compound; symmetry; functional; E_form [eV atom⁻¹]; experiment
CdGa2O4; P-42m, tetragonal; RPA@r2SCAN; -1.79; CdGa2O4 (Fd-3m): formation enthalpy -324.1 kcal/mol, or -2.008 eV/atom (298 K)